Calculated properties

| Formula | System | Theory | Remark | Base-10 logarithm of the per-site net rate in s⁻¹ at 150 °C, assuming no competing reactions | Base-10 logarithm of the per-site net rate in s⁻¹ at 250 °C, assuming no competing reactions | Base-10 logarithm of the per-site net rate in s⁻¹ at 350 °C, assuming no competing reactions | Base-10 logarithm of the per-site net rate in s⁻¹ at 450 °C, assuming no competing reactions |
|---|---|---|---|---|---|---|---|
| Si(100)-(2×1), with one H on each dimer atom, carrying the product of Ru(chd)(CO)3 → Ru(chd)(CO)2* + CO | reaction RuH(chd)(CO)2* + H2 → RuH(chd)(CO)(H2)* + CO, at a gas pressure of 10 Pa, in a 1.18 nm² simulation cell | transition-state theory on ωB97M-V//r2SCAN+rVV10 | not checked against measurements; an unconfirmed saddle; other bonds change too; the saddle may be that of another motion; with estimated vibrations | -15.7 | -12.2 | -9.9 | -8.2 |